DFT results

optB86b-vdW gives triclinic ordered Ge0.625Si0.375S2 (P1, #1) a formation energy of -0.45 eV per atom.

DFT-r2SCAN gives τ-boride Ti2Co21B6 a formation energy of -0.22 eV per atom.

DFT-HSE06 gives monoclinic F2 O3 Ta1 Tl1 (Cc, #9) a formation energy of -2.24 eV per atom.

r²SCAN+rVV10 predicts that (PH4)Cl·3HF (P1) has a formation energy of -0.98 eV per atom.

DFT-r2SCAN gives orthorhombic Ca3 Ir1 La1 (Cmcm, #63) a formation energy of -0.30 eV per atom.

DFT-r2SCAN predicts that tetragonal Ge1 Mn1 P2 (I-42d, #122) has a formation energy of -0.27 eV per atom.

DFT-r2SCAN predicts that tetragonal Ho2 O5 Pt1 Sr1 (P4/mbm, #127) has a formation energy of -2.98 eV per atom.

DFT-r2SCAN predicts that hexagonal BaTiO3 (P63/mmc) has a formation energy of -3.40 eV per atom. When BaTiO3 (tetragonal, P4mm) is measured, the formation enthalpy is -1641 kJ/mol, or -3.402 eV/atom.

DFT-HSE06 gives tetragonal As8 Be1 Cu2 Ge2 Si3 (P-4, #81) a formation energy of -0.12 eV per atom.

r²SCAN+rVV10 predicts that monoclinic Ba2 F7 Sb1 (P21/c, #14) has a formation energy of -3.58 eV per atom.

DFT-r2SCAN gives tetragonal B1 Rh5 Ru1 Zr2 (I4mm, #107) a formation energy of -0.81 eV per atom.

r²SCANh gives Mg3InSb5Se6S6 (Cm) a formation energy of -0.72 eV per atom.

DFT-r2SCAN predicts that C14 VBe2 has a formation energy of -0.25 eV per atom.

DFT-r2SCAN predicts that trigonal Li1 S2 V1 (P31m, #157) has a formation energy of -1.37 eV per atom.

r²SCAN+rVV10 gives orthorhombic Be3 Se2 Te1 (Cmc21, #36) a formation energy of -0.75 eV per atom.

r²SCAN+rVV10 gives tetragonal Bi2 Hf2 Ir1 Rh1 (P-4m2, #115) a formation energy of -0.72 eV per atom.

vdW-DF3-opt2 gives Na4Li2GeSbS2 (Pm) a formation energy of -0.80 eV per atom.

r²SCAN+U predicts that tetragonal Ba4 Fe1 O12 Os2 Sr1 (P4, #75) has a formation energy of -2.38 eV per atom.

DFT-PBEsol predicts that orthorhombic Li4 N2 O1 (Imm2, #44) has a formation energy of -0.88 eV per atom.

r²SCAN+U gives monoclinic Al1 O4 W1 (C2/m, #12) a formation energy of -2.67 eV per atom.

DFT-r2SCAN gives trigonal Ca2 P4 Pt2 Sr1 Zn2 (P-3m1, #164) a formation energy of -1.06 eV per atom.

DFT-r2SCAN gives orthorhombic As4 Ga5 S5 Sb1 Zn5 (Pmm2, #25) a formation energy of -0.65 eV per atom.

HSE06+D3 predicts that rhombohedral Ge1 Hg1 O3 (R-3, #148) has a formation energy of -1.14 eV per atom.

DFT-r2SCAN predicts that tetragonal N7 Ti3 (I4/mmm, #139) has a formation energy of -1.06 eV per atom.